PtCoBa2N (P4/mmm), at 6 GPa
functional: HSE06
mean atomic volume: 21.5 Å³/atom